First-principles data

W4S7Se [Cm]; PBE+D3(BJ); enthalpy of formation -0.9 eV/atom
Zr₄S₅Se₃ [Cm, monoclinic]; SevenNet-0 (machine-learned potential); enthalpy of formation -1.4 eV/atom
Ti₂RhGa [Pmmm, orthorhombic]; GGA-PBE (remark: doubtful: it includes the strain energy of another functional's geometry); enthalpy of formation -0.6 eV/atom
ZnHfO₃ [R3c, rhombohedral]; MACE-MPA-0+D3(BJ) (machine-learned potential); enthalpy of formation -2.8 eV/atom